| Crystal | Symmetry | Method | Enthalpy of formation [eV atom⁻¹] |
|---|---|---|---|
| CaMg₂Sb₂ | #164 | PET-OMAD-S (machine-learned potential) | -0.73 |